Simulation summary

an isolated pair of neutral F and Ga atoms (lowest electronic state found, classical scattering by the repulsive part of the potential, by centre-of-mass energy) was studied in scalar-relativistic ωB97M-V (remark: not checked against measurements), where its momentum-transfer cross section at 100 eV equals 2.50 Å², its momentum-transfer cross section at 300 eV equals 1.46 Å², its momentum-transfer cross section at 1000 eV equals 0.688 Å² and its momentum-transfer cross section at 3000 eV equals 0.314 Å².